Simulation summary

r2SCAN meta-GGA predicts that AlCuNi in P4mm has a width of the hyperbolic range of photon energy of 0.00 eV, a chroma C* of 12, a lightness L* of 79.3, a redness a* of 3, a yellowness b* of 11 and a least plasma energy over polarisations of 6.07 eV.

r2SCAN meta-GGA predicts that dihafnium silicide in I4/mcm has a width of the hyperbolic range of photon energy of 0.00 eV, a chroma C* of 3, a lightness L* of 75, a redness a* of 0.00, a yellowness b* of 3 and a least plasma energy over polarisations of 2.79 eV.